First-principles data

Formula  Space group  System  Theory  Result  lab value
monoclinic yttrium nickel gallium germanide Y₄Ni₂GaGe₄  C2/m  -  DFT (r2SCAN)  E_f -0.84 eV/atom  -
Ba2BiInSe5  Cmc21  -  r2SCAN+rVV10  G 21 GPa; Young's modulus (Y) 54 GPa  -
monoclinic MnNiO₂F₂  P2/c  -  r2SCAN+U  G 77 GPa; Young's modulus (Y) 197 GPa  -
3R-ScAgO₂  -  -  hybrid DFT (HSE06)  largest eigenvalue of the κ_l tensor at 300 K (HSE06 + BTE) 31.96 W/(m K)  -
monoclinic titanium gallium silicide Ti₂GaSi₃  C2  -  DFT (r2SCAN)  G 99 GPa; Young's modulus (Y) 241 GPa  -
rutile chromium(IV) oxide  -  -  Boltzmann equation in r2SCAN+U  relative contribution of phonon coherences to the lattice thermal conductivity at 300 K (BTE, r2SCAN+U) 0.46 %; average phonon linewidth-to-frequency ratio at 300 K from the Boltzmann transport equation with r2SCAN+U 0.75 %  -
tetragonal intermetallic MgPt₈  I4/mmm  -  Eliashberg theory (on r2SCAN's linear response, with PBEsol's spin-orbit correction)  electron–phonon coupling constant times mean square phonon energy (r2SCAN, including any spin–orbit correction) 82 meV²; ω_log (r2SCAN, with any SOC correction) 12.5 meV  -
cubic double perovskite barium zinc tungstate  -  -  derived from AMSET without the carriers' screening of phonons (r2SCAN's bands fitted to HSE06's, with spin-orbit coupling), and from the phonons' Boltzmann equation (r2SCAN+U)  ZT_max (n-type, T = 600 K, κ_ph scaled from 300 K) 0.0875  -
trigonal BaSiTeO₆  P312  -  Boltzmann equation in r2SCAN  fraction of the phonon thermal conductivity carried by interband tunneling at 300 K (r2SCAN BTE) 1.90 %; max/min LTC anisotropy at 300 K (DFT-r2SCAN + BTE) 2.18; lowest directional κ_L at 300 K (r2SCAN, phonon BTE) 4.85 W/(m K); mean relative phonon linewidth at 300 K (BTE, r2SCAN) 1.02 %; lattice thermal conductivity (κ_xx + κ_yy + κ_zz)/3 at 300 K in r2SCAN 8.67 W/(m K)  -
tetragonal barium bismuth oxide Ba₄Bi₂O  I4mm  temperature: 600, bands: hse06, carriers: holes, doping: 19  strained cells' stresses (r2SCAN)  longitudinal modulus M passed to AMSET 58 GPa  -
alpha-caesium bifluoride  I4/mcm  -  rev-vdW-DF2  theoretical density 3.89 g cm⁻³; signed distance to the hull of all other phases (positive above) -46 meV per atom  density 3.86 g/cm³
hexagonal hafnium tantalum indium carbide Hf₂TaInC₂  P6₃/mmc  -  phonons alone in r2SCAN, at 300 K  electronic mean free path ℓ at T = 300 K calculated with r²SCAN 13.1 nm  -
InZr4N3  P63/mmc  -  DFT (r2SCAN)  bulk modulus K 184 GPa  -
anti-NiAs-type rhodium monoboride  -  (101̄3) surface  DFT (r2SCAN)  surface energy γ 2.15 J/m2  -
tetragonal MgCu₂GeSe₄  I4̄2m  -  DFT (r2SCAN)  r2SCAN electronic dielectric constant 9.51  -
trigonal ordered Hf₀.₂₅Zr₀.₇₅N  P3̄m1  -  r2SCAN, Reuss's bound at 300 K  Reuss bulk modulus K_R at 300 K (r2SCAN) 251.6 GPa  -